* BaCa<sub>3</sub>Se<sub>4</sub> (P4/mmm): MACE-MPA-0 (machine-learned potential) volume 29.8 Å³ per atom
* BaPdAg (P-6m2), silver-site platinum (Pt<sub>Ag</sub>), 1 in 12: r2SCAN+D3(BJ) (remark: doubtful) substitution energy -0.79 eV
* LaFeSi3 (I4mm), (100) surface, 6.2 Å film: HSE (remark: doubtful: the cells may be in different spin or electronic states, so their differences needn't come from the stated change) work function 3.79 eV
* ZrTi<sub>5</sub>Co<sub>4</sub>Si<sub>6</sub> (Amm2): MACE-MPA-0 (machine-learned potential) transverse speed of sound in a polycrystal 3.971 km/s, elastic Debye temperature 547.7 K